DFT results

formula & space group & theory & remark & highest phonon wavenumber at q = 0 (without LO–TO splitting) [cm-1] \\
\hline
orthorhombic AuKO₂ & No. 63 & DFT (r2SCAN) & without LO-TO splitting & 608 \\